SiO<sub>2</sub>(101) (α-cristobalite, 4.9 Cl/nm²), etch step (*O)3SiCl + HF(g) + H2O(g) → (*O)2SiClF + *OH + H2O(g) (HF breaking the Si-O back bond, with H2O as the proton's relay), cell area 1.63 nm² | HSE06-D3(BJ)//r²SCAN+rVV10 | calculated HOMO–LUMO gap of the thin slab before the step, including surface states 7.76 eV | E<sub>HOMO</sub> − E<sub>vac</sub> of the slab before reaction -9.27 eV | LUMO level of the slab before the etch step (E<sub>vac</sub> = 0) -1.51 eV | calculated gap between the highest occupied and lowest unoccupied levels of the thin slab at the TS, including surface states 7.23 eV | calculated post-step slab gap (thin slab, incl. surface states, free of gaseous products) 7.62 eV | vacuum-referenced energy of the slab's highest occupied state after reaction and desorption of any volatile product -9.08 eV